formula & method & remark & single-path hopping rate in the second most favourable direction at 25 °C [s⁻¹] & single-path hopping rate in the second most favourable direction at 100 °C [s⁻¹] & single-path hopping rate in the second most favourable direction at 250 °C [s⁻¹] & single-path hopping rate in the second most favourable direction at 400 °C [s⁻¹] \\
\hline
a single Zr adatom on Ru(10-10) & transition-state theory on RPBE with PBEsol's prefactor & the same calculation in r2SCAN+rVV10 missed its lab check on barriers; the program warned about an electronic state; the slab's magnetism may be an artefact & 5.8e-07 & 0.0026 & 37 & 7400 \\
Hf monomer on Cu(110) & transition-state theory on PBEsol with r2SCAN+rVV10's prefactor & the same calculation in r2SCAN+rVV10 missed its lab check on barriers; the adatom is metastable, as it's lower once it enters or rearranges the surface; the adatom is partly embedded, or the surface buckles under it & 4.5e-25 & 1.1e-17 & 2.8e-09 & 0.00013 \\
Ag monomer on W(211) & transition-state theory on r2SCAN+rVV10 with PBEsol's prefactor & this method missed its lab check on barriers; the program warned about an electronic state; the slab's magnetism may be an artefact & 2.2 & 520 & 260000 & 8e+06 \\
lone iridium adatom on otherwise adsorbate-free β-Mo$_2$N(001) & transition-state theory on RPBE with rev-vdW-DF2's prefactor & the same calculation in r2SCAN+rVV10 missed its lab check on barriers; the adatom is metastable, as it's lower once it enters or rearranges the surface & 2.6e-13 & 2.2e-08 & 0.0093 & 12 \\